{"formula": "amorphous phase of InGaZnO4 (3 K/ps quench)", "case": "O atom (bonded to 1 Ga and 2 Zn; 3.63 Å from the defect) at interstitial H (charge -1; as a hydroxyl; nearest metals Ga at 2.4 Å, In at 2.4 Å, Zn at 2.4 Å, In at 2.7 Å and Ga at 3.4 Å)", "xc": "LAK on r2SCAN geometries", "remark": "such values missed their lab check; a learned potential made the glass; metals trap two of the electrons, and in HSE06 such forms are almost never as stable as charge +1; includes a lasting rearrangement of the glass", "C_Q(¹⁷O) [MHz]": 2.80}